Computed values

According to DFT (r2SCAN), K_{Ge} in α-quartz germanium dioxide (remark: this charge state isn't settled) has a nearest-neighbour K–O distance, charge state -1 of 2.53 Å, a Δr(K) from the lattice site, q = -1 of 1.40 Å, a nearest-neighbour K–O distance, charge state -3 of 2.53 Å and a Δr(K) from the lattice site, q = -3 of 0.30 Å.